{"compound": "β-Si3N4", "system": "substitutional Al on the Si site paired with interstitial O, charge +1, spin 1, about C1 symmetry, nucleus: N with 2 Si at 1.77 to 1.78 Å and 1 Al at 1.88 Å, with the most spin", "method": "HSE06", "principal component of A(¹⁴N) with the smallest absolute value [MHz]": -4.37, "intermediate-magnitude principal value of the ¹⁴N hyperfine tensor [MHz]": -4.60, "largest-magnitude principal value of the ¹⁴N hyperfine tensor [MHz]": 44.7, "core-polarization contribution to the ¹⁴N isotropic hyperfine coupling constant [MHz]": -16.4}
{"compound": "AlN", "system": "interstitial C, charge +3, spin 1/2, about C3v symmetry, nucleus: N with 4 Al at 1.83 to 1.91 Å, 3.41 Å from the atom with the most spin, mean of 3 alike", "method": "HSE06", "remark": "this charge is never the stable one; a lower, rearranged state exists", "principal component of A(¹⁴N) with the smallest absolute value [MHz]": 1.58, "intermediate-magnitude principal value of the ¹⁴N hyperfine tensor [MHz]": 1.64, "largest-magnitude principal value of the ¹⁴N hyperfine tensor [MHz]": 2.82, "core-polarization contribution to the ¹⁴N isotropic hyperfine coupling constant [MHz]": -0.26}
{"compound": "GaN", "system": "substitutional Sb on the N site, charge +1, spin 1/2, about C1 symmetry, nucleus: N with 4 Ga at 1.91 to 1.98 Å, 3.26 Å from the atom with the most spin", "method": "HSE06", "principal component of A(¹⁴N) with the smallest absolute value [MHz]": 6.38, "intermediate-magnitude principal value of the ¹⁴N hyperfine tensor [MHz]": 6.45, "largest-magnitude principal value of the ¹⁴N hyperfine tensor [MHz]": 20.4, "core-polarization contribution to the ¹⁴N isotropic hyperfine coupling constant [MHz]": -4.62}
{"compound": "sinoite (Si2N2O)", "system": "substitutional B on the Si site, charge 0, spin 1/2, about C1 symmetry, nucleus: N with 1 B at 1.70 Å and 2 Si at 1.79 to 1.81 Å, with the most spin", "method": "HSE06", "principal component of A(¹⁴N) with the smallest absolute value [MHz]": -7.96, "intermediate-magnitude principal value of the ¹⁴N hyperfine tensor [MHz]": -8.14, "largest-magnitude principal value of the ¹⁴N hyperfine tensor [MHz]": 106, "core-polarization contribution to the ¹⁴N isotropic hyperfine coupling constant [MHz]": -37.9}
{"compound": "ZnO", "system": "substitutional N on the O site paired with a Zn vacancy defect, charge -2, spin 1/2, about Cs symmetry, nucleus: N with 3 Zn at 1.90 to 1.91 Å, part of the defect and with the most spin", "method": "HSE06", "principal component of A(¹⁴N) with the smallest absolute value [MHz]": -3.49, "intermediate-magnitude principal value of the ¹⁴N hyperfine tensor [MHz]": -3.67, "largest-magnitude principal value of the ¹⁴N hyperfine tensor [MHz]": 114, "core-polarization contribution to the ¹⁴N isotropic hyperfine coupling constant [MHz]": -40.4}
{"compound": "diamond cubic Si", "space_group": "Fd-3m", "system": "N on Si's site next to interstitial O, charge 0, spin 1/2, about C1 symmetry, nucleus: N with 3 Si at 1.79 to 1.85 Å, part of the defect, 3.21 Å from the atom with the most spin", "method": "HSE06", "principal component of A(¹⁴N) with the smallest absolute value [MHz]": 21.1, "intermediate-magnitude principal value of the ¹⁴N hyperfine tensor [MHz]": 21.1, "largest-magnitude principal value of the ¹⁴N hyperfine tensor [MHz]": 26.3, "core-polarization contribution to the ¹⁴N isotropic hyperfine coupling constant [MHz]": -1.26}